First-principles data

Compound & Space group & System & Functional & Remark & Surface energy per unit area [J/m²] \\
\hline
Ga3AlN2P2 & R3m, rhombohedral & (11-20)-oriented surface, 5.3 Å film & r²SCAN & - & 0.8 \\
chalcopyrite silver indium selenide & - & (110)-oriented surface, 4.3 Å film & DFT-LDA & doubtful: it includes the strain energy of another functional's geometry & 0.4 \\
Rb2MnI6 & Fm-3m & (111) surface, 19.2 Å film & GGA-PBEsol & - & 0.1 \\
copper aluminum diselenide & P4_2/m, tetragonal & (101)-oriented surface, 16.7 Å film & r²SCAN & - & 0.4 \\
TiNb2Sn & F-43m, cubic & (110)-oriented surface, 9.3 Å film & vdW-DF3-opt2 & doubtful: it includes the strain energy of another functional's geometry & 1.9 \\
MnFe2CoNi2 & P4/mmm, tetragonal & (110)-oriented surface, 5.2 Å film & SOGGA & doubtful: it includes the strain energy of another functional's geometry & 2.8 \\
NH4At & P-43m, cubic & (110)-oriented surface, 9.2 Å film & PET-MAD-S 1.6 (machine-learned potential) & - & 0.1 \\
SrCaGa2 & Amm2 & (010) surface, 8.5 Å film & r²SCAN & doubtful: it includes the strain energy of another functional's geometry & 0.7 \\
MnCo5Ga4 & P4/mmm & (101) surface, 11.1 Å film & r²SCAN & doubtful & 2.2 \\
Sc4RhAu2Ag & R-3m, rhombohedral & (11-20)-oriented surface, 7.1 Å film & r²SCAN & - & 1.2 \\
Mg2CdZn2S5 & I-4m2, tetragonal & (100)-oriented surface, 5.9 Å film & HSEsol & doubtful: it includes the strain energy of another functional's geometry & 0.6 \\
AgInBi & Immm, orthorhombic & (100)-oriented surface, 6.2 Å film & r²SCAN & - & 0.6 \\